r2SCAN+rVV10 run on InPb3Bi (P21/m) finished: surface energy for the energetically favored orientation and termination = 0.44 J m-2, electron work function for the energetically most favorable surface orientation and termination = 3.99 eV
r²SCAN run on SrMg6In2 (P4/mmm), (001) face finished: specific surface energy = 0.7 J m-2
r²SCAN run on Cu2HgSnTe4 (I-42m), (112) face finished: specific surface energy = 0.3 J m-2
HSE06 run on Sr2MgTeO6 (C2/m) finished: theoretical smallest direct band-gap energy Eg,dir = 4.58 eV
the study of a defect in DD-RSH-CAM (on r2SCAN+rVV10's structures) run on Sb2F7 (P21/m), Bi_{i} center finished: DD-RSH-CAM donor transition level below the conduction band minimum = 2.77 eV, acceptor charge transition level (CTL) of the defect above EV in DD-RSH-CAM = 4.92 eV, deepest defect level from the nearest band edge (DD-RSH-CAM) = 3.71 eV
HSE06 run on K4UO5 (I4/m) finished: magnetic moment per atom = 0.0 μB/atom
r²SCAN run on Ti5CuSb3 (P63/mcm), (0001) face finished: specific surface energy = 1.4 J m-2
r2SCAN+rVV10 run on MnI2 (P-3m1) finished: rigidity modulus = 11 GPa, Young's modulus E = 27 GPa